Simulation summary

PBE predicts that TiTaMo (space group Imma, no. 74) (remark: doubtful: it includes the strain energy of another functional's geometry) has a formation energy of -0.05 eV per atom. PBEsol gives Fe4Ni (space group Fmmm, no. 69) ((001)-plane biaxial strain: +1%) a magnetic moment of 1.93 μB per atom. When unstrained Fe0.8Ni0.2 (alloy) is measured, the saturation moment per atom is 2.22 μB. SevenNet-l3i5 (machine-learned potential) predicts that InAlPSb (space group P3m1, no. 156) ((10-10)-plane biaxial strain: -1.6%) has an energy relative to the unstrained cell of 3.744 meV/atom and a mean in-plane stress, positive in tension of -1.349 GPa. r2SCAN predicts that Al4AsSb3 (space group P-4m2) has an electron effective mass of 0.18 electron masses.